Calculated properties

Crystal, System, Theory, Remark, Result
reaction 3 Ni(dmap)2(g) + 1/2 [AlCl3]2(g) + 3/2 H2(g) → Ni3Al(s) + 3 Hdmap(g) + 3 CH3N(CH3)CH2C(CH3)O(g) + 3 HCl(g), "Hdmap: 1-dimethylamino-2-propanol, dmap: 1-dimethylamino-2-propoxide", CCSD(T) with measured sublimation enthalpies and rev-vdW-DF2's formation energy of the solid, -, Δ_rH(298 K) 4.11 eV
non-crystalline In-Zn oxide of metal composition In:Zn = 5:1, "In atom (neighbours O at 2.02, 2.19, 2.28, 2.30 and 2.64 Å; H at 1.83 Å; nearest metal In at 3.17 Å; 1.83 Å from the defect) at interstitial H (charge -1; as H on metal; nearest metals In at 1.8 Å, In at 2.3 Å, In at 2.4 Å, In at 3.6 Å and In at 3.7 Å)", LAK on r2SCAN geometries, "such values missed their lab check, which had only other elements; a learned potential made the glass; usually not the lowest form at this charge; includes a lasting rearrangement of the glass", ¹¹⁵In NMR quadrupolar coupling parameter C_Q 322 MHz; asymmetry parameter η of the electric field gradient tensor 0.79
Ge, "Ir_Ge defect, neutral, 1 unpaired electron, 1e20 defects/cm³", HSE06 (partly with r2SCAN force constants) + T-matrix and Boltzmann transport, "the same calculation in r2SCAN missed its lab check; leaves out scattering by the defect's spin or reorientation; from a small supercell, whose images affect the defect strongly", mean rate of pure mass-difference scattering of phonons by defects at 0.5 THz 0.030 ns⁻¹; mean rate of pure mass-difference scattering of phonons by defects at 1 THz 0.70 ns⁻¹; mean rate of pure mass-difference scattering of phonons by defects at 1.5 THz 9.3 ns⁻¹; mean rate of pure mass-difference scattering of phonons by defects at 2 THz 66 ns⁻¹; mean rate of pure mass-difference scattering of phonons by defects at 3 THz 23 ns⁻¹; mean rate of pure mass-difference scattering of phonons by defects at 4 THz 9.9 ns⁻¹
α-Al2O3, "C_Al–La_Al, charge -2, spin 1/2, about C1 symmetry, nucleus: O with 4 Al at 1.84 to 1.99 Å, 2.37 Å from the atom with the most spin", DD-PBE0 on HSE06 geometries, -, ¹⁷O A_iso -25.0 MHz; anisotropic part b of the ¹⁷O hyperfine interaction (A∥ = a_iso + 2b) -6.04 MHz; ¹⁷O C_Q 2.62 MHz; net spin within the atom's Voronoi cell 0.036 electrons
O interstitial at SiO2/polar GaN interfaces, "0.2 Å into the GaN from interface 1, the Ga face, (0001), of GaN against SiO2, bonded to 4 Ga at charge +2, bonded to 3 Ga at charge -2", DFT-HSE06, one site in one model; not converged with the cell's size; its depth differs with its charge; this method missed its lab check, effective Hubbard correlation energy U of the defect at charge -1 0.43 eV
the reaction SiH3Cl* → SiH2Cl* + H* on Si-terminated C54-TiSi2(111) precovered with 4.4 CH3CH(CH3)O per nm², 1.36 nm² cell, harmonic transition-state theory on optB88-vdW//rev-vdW-DF2, "the same calculation in rev-vdW-DF2 missed its lab check on clean surfaces' barriers; the layer has a lower arrangement that the search missed; the surface itself rearranges; counts from the reactant's rearranged layer; the top may be too high, as its layer is in a higher form than the reactant's; the search may have missed a lower arrangement of the layer; any barrier to entering the layer is left out", "log10(s_r) at 300 °C, with s_r the reactive sticking coefficient without blocking by the layer -6.8"
gaseous Fe(CO)4(PMe3)⁻, "doublet, in loosely held pieces, anion of: tetracarbonyl(trimethylphosphine)iron", ωB97X-D3(BJ), -, vibrational zero-point energy 4.002 eV
hexagonal La2O3, "Si_La–V_O, charge 0, spin 1/2, on the O site with 4 La at a mean 2.39 Å, about Cs symmetry, nucleus: La with 7 O at 2.36 to 2.77 Å, 3.99 Å from the atom with the most spin, mean of 2 alike", DFT-HSE06, "hardly checked against measurements for such a metal; this charge is never the stable one; the orbital term is left out, and may be large; the isotropic part lacks core polarization", lanthanum-139 principal hyperfine constant closest to zero 6.41 MHz; principal ¹³⁹La hyperfine coupling of second-largest magnitude 6.74 MHz; principal ¹³⁹La hyperfine coupling of largest magnitude 7.29 MHz